Relaxed structures from a DFT study of As on Ga's site at the perfect screw dislocation in GaP (F-43m)

They can include metastable forms and reference structures, such as a clean host or a free molecule. Learned potentials proposed many of the starting structures, and made any amorphous part.

The defect in the dipole's cell (AsGa287P288, charge -2), relaxed in r2SCAN:
576
Lattice="20.4179 -18.8984 1.9269 19.8643 18.8984 -1.9277 0 0 15.4207" pbc="T T T"
Ga 28.948 9.838 -0.926
Ga 13.307 6.635 -0.659
P 13.31 8.992 -0.735
P 26.703 9.111 -0.718
Ga 15.537 9.79 -0.582
Ga 24.452 13.039 -0.569
P 17.8 5.884 -0.488
P 24.482 5.948 -0.539
Ga 20.022 6.694 -0.47
P 20.013 9.054 -0.51
Ga 22.237 9.864 -0.545
P 15.537 12.145 -0.548
P 22.23 12.226 -0.486
Ga 17.754 12.957 -0.456
Ga 17.828 3.528 -0.348
P 17.735 15.314 -0.312
Ga 19.94 16.136 -0.28
Ga 39.142 0.378 0.029
P 19.863 18.491 -0.016
Ga 32.404 0.277 0.083
Ga 5.564 0.463 0.102
Ga 13.578 -2.843 0.365
Ga 26.966 -2.742 0.445
As 28.827 0.59 0.448
P 5.474 2.81 0.372
Ga 34.578 3.463 0.449
P 32.364 2.644 0.646
Ga 7.699 3.563 0.605
Ga 11.352 -6.053 0.747
P 11.396 -3.734 0.663
P 7.702 5.932 0.702
P 29.235 -6.67 0.776
Ga 30.084 6.672 0.884
P 9.942 9.046 0.929
Ga 9.935 6.683 1.014
P 30.083 9.042 0.953
P 9.091 -6.698 1.08
Ga 31.472 -5.914 1.09
P 31.461 -3.561 1.085
Ga 12.183 9.802 1.148
P 27.819 6.022 1.18
Ga 25.589 9.893 1.247
P 12.238 2.68 1.287
Ga 27.808 3.696 1.285
P 14.443 5.853 1.31
P 25.591 12.259 1.314
Ga 16.668 6.656 1.415
Ga 23.366 6.727 1.398
P 16.663 9.014 1.363
P 23.362 9.091 1.369
Ga 18.885 9.823 1.417
Ga 14.409 12.936 1.367
P 4.558 -3.495 1.523
Ga 33.673 -2.811 1.513
Ga 6.769 -2.66 1.455
P 10.303 -0.55 1.502
P 25.615 2.801 1.524
Ga 14.456 3.494 1.459
P 21.143 5.918 1.467
P 18.877 12.181 1.465
Ga 21.095 12.994 1.465
P 18.949 2.739 1.615
Ga 21.165 3.556 1.602
P 21.065 15.352 1.617
Ga 12.442 0.356 1.841
Ga 25.573 0.433 1.825
P 33.602 -0.477 1.946
P 16.82 -0.437 1.941
P 23.397 -0.384 1.893
Ga 2.188 0.421 1.934
Ga 19.025 0.385 1.889
P 6.689 -0.322 2.007
Ga 35.801 0.335 1.967
P 19.218 -16.162 2.217
Ga 21.429 -15.342 2.224
P 21.343 -3.548 2.189
Ga 16.889 -2.795 2.182
Ga 23.564 -2.732 2.226
P 19.151 -6.718 2.344
Ga 21.375 -5.906 2.343
P 14.675 -3.608 2.312
P 35.728 2.692 2.323
Ga 4.356 3.588 2.311
P 21.412 -12.981 2.354
Ga 16.932 -12.255 2.406
Ga 23.634 -12.173 2.42
P 23.635 -9.812 2.444
Ga 19.157 -9.08 2.396
Ga 14.684 -5.969 2.444
P 14.708 -13.059 2.511
P 16.933 -9.889 2.451
P 25.864 -6.645 2.488
P 28.123 -3.506 2.468
Ga 10.198 -2.8 2.5
Ga 25.861 -9.001 2.565
Ga 28.108 -5.866 2.65
P 8.825 2.888 2.618
Ga 12.458 -9.117 2.662
P 12.462 -6.757 2.671
Ga 31.234 3.502 2.675
P 31.216 5.874 2.756
Ga 8.745 0.568 2.896
Ga 28.954 9.849 2.931
P 32.603 -6.745 3.05
Ga 30.365 -2.765 2.985
Ga 28.768 0.636 3.034
P 11.081 5.873 3.009
Ga 7.966 -5.86 3.067
Ga 11.078 3.504 3.11
P 13.31 9.005 3.115
P 26.709 9.113 3.147
P 7.99 -3.482 3.224
P 28.959 2.942 3.165
Ga 13.313 6.647 3.195
Ga 26.706 6.753 3.158
P 24.484 5.948 3.319
P 20.009 9.049 3.345
Ga 15.536 9.797 3.273
Ga 22.233 9.859 3.312
P 15.533 12.153 3.306
Ga 24.449 13.032 3.281
P 34.817 -3.612 3.43
P 15.59 2.701 3.448
Ga 24.499 3.585 3.45
P 17.792 5.874 3.367
Ga 20.015 6.688 3.386
P 22.226 12.22 3.368
Ga 17.751 12.962 3.399
Ga 3.409 -2.721 3.508
P 22.283 2.775 3.549
Ga 17.814 3.514 3.51
P 17.729 15.319 3.544
Ga 37.022 -2.797 3.558
Ga 19.935 16.14 3.578
P 26.748 -0.332 3.749
P 3.267 -0.375 3.839
P 20.142 -0.41 3.834
P 36.973 -0.444 3.841
Ga 15.63 0.355 3.811
Ga 22.333 0.419 3.809
P 30.361 -0.657 3.913
P 13.383 -0.459 3.914
Ga 5.446 0.43 3.919
Ga 39.165 0.379 3.875
P 19.863 18.494 3.854
Ga 32.481 0.285 3.958
P 22.56 -16.123 4.129
P 18.009 -3.585 4.121
Ga 20.223 -2.766 4.089
Ga 18.077 -15.39 4.179
P 24.717 -3.494 4.205
Ga 13.527 -2.81 4.219
P 5.486 2.8 4.227
P 18.063 -13.023 4.313
Ga 20.284 -12.211 4.291
P 20.283 -9.847 4.326
P 22.505 -6.673 4.294
Ga 18.032 -5.945 4.266
Ga 26.959 -2.676 4.279
Ga 34.567 3.458 4.314
P 24.76 -12.951 4.353
Ga 15.813 -9.115 4.396
Ga 22.509 -9.036 4.357
P 15.812 -6.753 4.357
Ga 24.736 -5.857 4.375
Ga 13.588 -12.274 4.483
Ga 26.985 -12.158 4.519
P 13.591 -9.913 4.543
P 26.99 -9.802 4.516
P 11.281 -3.509 4.498
P 32.351 2.641 4.5
Ga 7.688 3.677 4.499
P 29.242 -6.686 4.638
Ga 11.302 -5.907 4.595
P 7.685 6.006 4.57
Ga 29.229 -9.041 4.731
Ga 30.078 6.668 4.75
P 30.081 9.039 4.808
P 9.946 9.05 4.785
P 9.084 -6.676 4.94
Ga 9.939 6.693 4.867
Ga 31.497 -5.973 4.962
P 31.503 -3.652 4.964
P 27.83 5.956 5.048
Ga 12.189 9.79 5.014
Ga 25.58 9.896 5.102
P 12.226 2.632 5.173
Ga 27.836 3.591 5.184
P 14.434 5.84 5.168
P 16.659 9.011 5.217
P 23.358 9.085 5.224
P 25.577 12.254 5.173
Ga 14.412 12.933 5.23
Ga 6.786 -2.695 5.285
Ga 14.448 3.472 5.326
P 21.14 5.916 5.322
Ga 16.662 6.649 5.271
Ga 23.363 6.722 5.255
Ga 18.884 9.822 5.272
P 18.879 12.183 5.318
Ga 21.098 12.998 5.319
P 4.563 -3.509 5.373
Ga 33.691 -2.823 5.367
P 25.612 2.804 5.381
Ga 8.715 0.526 5.514
P 18.948 2.738 5.468
Ga 21.165 3.556 5.458
P 21.072 15.359 5.47
P 16.817 -0.445 5.737
Ga 19.014 0.382 5.714
Ga 25.664 0.447 5.668
P 33.691 -0.489 5.799
P 6.578 -0.369 5.796
P 23.45 -0.369 5.757
Ga 35.856 0.327 5.812
Ga 2.195 0.421 5.821
Ga 12.354 0.321 5.911
P 21.345 -3.544 6.048
Ga 16.881 -2.799 6.023
P 19.221 -16.163 6.07
Ga 21.431 -15.345 6.077
P 14.668 -3.615 6.136
Ga 23.565 -2.721 6.078
P 21.416 -12.983 6.208
P 19.15 -6.717 6.204
Ga 21.374 -5.905 6.2
P 35.738 2.685 6.174
Ga 4.354 3.588 6.151
Ga 16.928 -12.257 6.266
Ga 23.638 -12.172 6.275
P 16.931 -9.889 6.312
P 23.637 -9.812 6.297
Ga 19.156 -9.08 6.255
P 25.869 -6.649 6.338
Ga 14.682 -5.975 6.285
P 28.126 -3.483 6.311
P 14.706 -13.063 6.376
Ga 25.868 -9.01 6.415
P 8.82 2.766 6.408
Ga 12.454 -9.118 6.487
P 12.454 -6.755 6.468
Ga 28.109 -5.845 6.494
Ga 10.198 -2.893 6.568
Ga 31.173 3.45 6.553
P 31.204 5.844 6.612
Ga 30.385 -2.756 6.821
P 30.491 -0.447 6.815
Ga 28.948 9.839 6.787
P 32.613 -6.766 6.927
Ga 7.947 -5.873 6.933
P 10.291 -0.568 6.908
Ga 11.039 3.506 6.941
P 11.067 5.871 6.86
Ga 26.701 6.758 6.99
P 13.309 8.993 6.977
P 26.703 9.112 6.993
P 7.951 -3.509 7.109
P 28.938 2.771 7.058
Ga 13.307 6.636 7.052
Ga 15.535 9.79 7.129
Ga 24.452 13.039 7.142
P 17.8 5.884 7.223
P 24.483 5.944 7.173
Ga 20.022 6.694 7.242
P 20.013 9.054 7.2
Ga 22.237 9.865 7.166
P 15.535 12.146 7.164
P 22.229 12.227 7.225
P 34.822 -3.615 7.295
P 15.617 2.705 7.309
Ga 24.507 3.579 7.315
Ga 17.752 12.958 7.255
Ga 37.022 -2.799 7.421
Ga 3.419 -2.713 7.359
P 22.283 2.774 7.404
Ga 17.829 3.527 7.365
P 17.732 15.315 7.402
Ga 19.937 16.137 7.432
P 26.697 -0.389 7.635
Ga 22.316 0.415 7.645
P 3.347 -0.364 7.706
P 20.11 -0.406 7.685
P 36.965 -0.448 7.716
Ga 15.795 0.363 7.664
Ga 39.149 0.379 7.738
P 19.858 18.492 7.7
P 13.642 -0.486 7.753
Ga 32.443 0.257 7.79
Ga 5.561 0.462 7.813
Ga 20.212 -2.762 7.941
P 22.558 -16.12 7.988
Ga 18.079 -15.388 8.033
P 17.995 -3.579 7.975
Ga 28.815 0.53 8.012
Ga 20.286 -12.213 8.143
P 22.5 -6.684 8.148
Ga 18.022 -5.94 8.122
P 24.694 -3.521 8.055
Ga 13.579 -2.843 8.077
Ga 26.923 -2.71 8.126
P 5.474 2.809 8.082
P 18.067 -13.024 8.167
P 24.761 -12.95 8.212
P 20.283 -9.852 8.18
Ga 22.508 -9.042 8.211
P 15.799 -6.745 8.213
Ga 24.727 -5.875 8.225
Ga 34.57 3.459 8.159
Ga 13.569 -12.27 8.341
Ga 15.802 -9.111 8.252
Ga 7.698 3.563 8.315
Ga 26.981 -12.142 8.402
P 13.571 -9.893 8.398
P 26.988 -9.79 8.384
P 11.397 -3.733 8.374
P 32.364 2.634 8.352
P 7.701 5.932 8.413
P 29.236 -6.677 8.487
Ga 11.352 -6.052 8.458
Ga 29.231 -9.035 8.586
Ga 30.083 6.677 8.595
P 9.942 9.046 8.641
Ga 9.934 6.683 8.726
P 30.085 9.047 8.665
P 9.091 -6.696 8.79
Ga 31.481 -5.945 8.806
P 31.488 -3.609 8.797
P 27.823 6.016 8.892
Ga 12.183 9.799 8.866
P 12.238 2.68 8.998
Ga 27.849 3.678 8.973
P 14.442 5.854 9.022
Ga 25.591 9.893 8.958
P 25.592 12.259 9.025
Ga 16.667 6.656 9.126
Ga 23.369 6.728 9.107
P 16.662 9.015 9.074
P 23.363 9.091 9.079
Ga 18.884 9.823 9.127
Ga 14.408 12.933 9.082
P 4.557 -3.495 9.234
Ga 33.683 -2.821 9.223
Ga 6.769 -2.661 9.166
P 10.304 -0.55 9.212
P 25.639 2.792 9.23
Ga 14.455 3.494 9.171
P 21.145 5.917 9.179
P 18.876 12.182 9.176
Ga 21.094 12.995 9.175
P 18.952 2.738 9.329
Ga 21.169 3.554 9.315
P 21.064 15.352 9.329
Ga 25.592 0.412 9.517
P 23.4 -0.382 9.611
Ga 2.184 0.421 9.647
Ga 12.442 0.356 9.551
Ga 19.033 0.385 9.609
P 33.636 -0.487 9.653
P 16.825 -0.436 9.657
P 6.688 -0.322 9.718
Ga 35.82 0.334 9.678
P 19.22 -16.162 9.927
Ga 21.43 -15.341 9.935
P 21.34 -3.549 9.899
Ga 16.891 -2.794 9.894
Ga 23.559 -2.729 9.929
P 14.676 -3.606 10.023
P 35.732 2.692 10.03
Ga 4.356 3.589 10.022
P 21.412 -12.98 10.065
Ga 16.931 -12.256 10.117
Ga 23.634 -12.173 10.131
Ga 19.156 -9.081 10.107
P 19.149 -6.719 10.055
Ga 21.373 -5.907 10.052
P 28.123 -3.49 10.149
P 14.71 -13.061 10.221
P 16.933 -9.889 10.162
P 23.635 -9.811 10.154
P 25.866 -6.644 10.194
Ga 14.686 -5.967 10.155
Ga 10.199 -2.799 10.211
Ga 25.862 -8.999 10.275
Ga 28.106 -5.845 10.348
P 8.824 2.888 10.328
Ga 12.46 -9.113 10.373
P 12.464 -6.754 10.383
Ga 31.23 3.502 10.377
Ga 28.876 0.597 10.457
P 31.222 5.876 10.462
Ga 8.745 0.568 10.605
Ga 28.955 9.851 10.641
Ga 30.384 -2.756 10.659
P 11.081 5.873 10.72
P 32.603 -6.75 10.775
Ga 7.967 -5.86 10.777
Ga 11.077 3.504 10.821
P 13.31 9.005 10.832
P 7.99 -3.481 10.935
P 28.978 2.903 10.859
Ga 13.313 6.647 10.909
Ga 26.712 6.75 10.862
P 26.711 9.112 10.859
P 24.488 5.95 11.027
Ga 15.536 9.796 10.985
Ga 22.233 9.859 11.021
P 15.533 12.152 11.02
Ga 24.449 13.031 10.991
P 34.814 -3.615 11.149
Ga 24.515 3.585 11.136
P 17.792 5.875 11.077
Ga 20.016 6.688 11.095
P 20.009 9.049 11.054
P 22.227 12.22 11.078
Ga 17.751 12.961 11.111
Ga 3.407 -2.721 11.219
P 15.59 2.701 11.159
Ga 17.814 3.514 11.22
Ga 37.017 -2.798 11.273
P 22.296 2.776 11.26
P 17.727 15.318 11.257
Ga 19.933 16.139 11.29
P 26.831 -0.307 11.427
Ga 15.63 0.355 11.523
Ga 22.361 0.419 11.529
P 30.37 -0.68 11.604
P 13.382 -0.459 11.626
P 3.266 -0.375 11.551
P 20.161 -0.406 11.557
P 36.963 -0.445 11.568
Ga 32.472 0.254 11.634
Ga 5.445 0.43 11.63
Ga 39.157 0.378 11.594
P 19.861 18.493 11.569
P 22.56 -16.122 11.84
P 18.015 -3.583 11.834
Ga 20.229 -2.763 11.801
Ga 18.078 -15.388 11.888
P 24.724 -3.49 11.904
Ga 13.528 -2.81 11.931
Ga 26.957 -2.641 11.949
P 5.486 2.801 11.938
P 18.065 -13.022 12.024
Ga 20.285 -12.209 12.002
P 20.284 -9.845 12.036
P 22.508 -6.67 12.003
Ga 18.035 -5.943 11.977
Ga 34.57 3.457 12.019
P 24.76 -12.95 12.064
Ga 15.816 -9.112 12.106
Ga 22.511 -9.033 12.066
P 15.815 -6.75 12.068
Ga 24.739 -5.851 12.079
Ga 13.59 -12.272 12.191
Ga 26.985 -12.156 12.229
P 26.99 -9.799 12.226
P 11.282 -3.509 12.209
P 32.361 2.624 12.19
Ga 7.688 3.678 12.21
P 13.594 -9.91 12.253
P 29.24 -6.676 12.342
Ga 11.303 -5.906 12.306
P 7.685 6.007 12.281
Ga 29.228 -9.033 12.439
Ga 30.081 6.666 12.449
P 30.082 9.037 12.518
P 9.945 9.054 12.494
Ga 9.938 6.695 12.577
P 9.084 -6.675 12.651
Ga 31.491 -5.959 12.682
P 31.488 -3.633 12.681
Ga 12.187 9.796 12.728
Ga 27.85 3.578 12.831
P 27.837 5.95 12.759
Ga 25.58 9.896 12.81
P 12.225 2.632 12.883
P 14.435 5.838 12.879
P 16.661 9.01 12.927
P 23.358 9.086 12.934
P 25.577 12.254 12.883
Ga 14.41 12.935 12.942
Ga 6.786 -2.695 12.995
Ga 14.447 3.471 13.036
P 21.14 5.918 13.031
Ga 16.662 6.649 12.981
Ga 23.364 6.722 12.959
Ga 18.885 9.822 12.981
P 18.88 12.182 13.029
Ga 21.1 12.997 13.029
P 4.564 -3.509 13.082
Ga 33.679 -2.827 13.084
P 25.625 2.822 13.084
Ga 8.715 0.527 13.224
P 18.95 2.739 13.177
Ga 21.167 3.558 13.161
P 21.075 15.358 13.179
Ga 25.739 0.474 13.315
P 16.819 -0.444 13.447
Ga 19.015 0.382 13.424
P 33.65 -0.489 13.518
P 6.578 -0.369 13.506
P 23.516 -0.36 13.482
Ga 35.828 0.328 13.538
Ga 2.194 0.422 13.533
Ga 12.351 0.321 13.621
Ga 16.882 -2.799 13.733
P 19.22 -16.162 13.781
Ga 21.431 -15.345 13.788
P 14.669 -3.614 13.847
P 21.36 -3.536 13.759
Ga 23.585 -2.716 13.781
P 21.417 -12.982 13.918
P 19.156 -6.713 13.915
Ga 21.382 -5.899 13.91
P 35.735 2.687 13.885
Ga 4.355 3.589 13.861
Ga 16.93 -12.255 13.976
Ga 23.639 -12.17 13.986
P 16.934 -9.887 14.022
P 23.639 -9.808 14.008
Ga 19.159 -9.077 13.965
P 25.871 -6.642 14.045
Ga 14.683 -5.975 13.995
P 28.111 -3.473 14.004
P 14.707 -13.063 14.083
Ga 25.87 -9.006 14.125
P 8.82 2.766 14.118
Ga 12.455 -9.118 14.196
P 12.455 -6.755 14.179
Ga 28.111 -5.84 14.2
Ga 31.212 3.432 14.234
Ga 10.198 -2.893 14.278
P 31.195 5.83 14.318
Ga 30.343 -2.718 14.513
P 30.389 -0.345 14.465
P 32.608 -6.757 14.643
Ga 7.947 -5.873 14.644
P 10.289 -0.568 14.618
P 11.067 5.871 14.57
Ga 11.039 3.507 14.651
Ga 26.7 6.758 14.691
P 7.95 -3.51 14.82
P 28.927 2.796 14.79
P 34.814 -3.613 15.01
P 15.617 2.704 15.018
Ga 24.501 3.586 15.013
Ga 37.017 -2.8 15.133
Ga 3.421 -2.713 15.069
P 22.282 2.777 15.11
Ga 22.328 0.418 15.343
P 3.35 -0.364 15.415
P 20.119 -0.405 15.39
P 26.751 -0.378 15.377
P 36.953 -0.448 15.431
Ga 15.791 0.363 15.371
P 13.64 -0.487 15.461
Ga 20.217 -2.761 15.649
P 22.558 -16.12 15.699
Ga 18.079 -15.388 15.743
P 17.999 -3.578 15.685
Ga 18.024 -5.94 15.831
P 24.714 -3.501 15.77
P 18.067 -13.023 15.877
P 24.762 -12.949 15.922
Ga 20.287 -12.211 15.854
P 20.287 -9.847 15.89
Ga 22.513 -9.036 15.921
P 15.799 -6.747 15.923
P 22.509 -6.674 15.86
Ga 24.74 -5.867 15.937
Ga 13.567 -12.277 16.047
Ga 15.801 -9.113 15.962
Ga 26.982 -12.14 16.112
P 13.569 -9.899 16.107
P 26.989 -9.786 16.094
Ga 29.232 -9.032 16.295
